O vacancy near the interface of SiO2 with the polar basal-plane faces of 4H-SiC, model 3, 5.3 Å into a-SiO2 from interface 1 (a-SiO2 on Si-face (0001) 4H-SiC), 2 Si neighbors; HISS (remark: one site in one model; a metastable level in HSE06; not converged with the cell's size; the same calculation in HSE06 missed its lab check); +2/+1 trap level above the valence band edge of 4H-SiC: 2.48 eV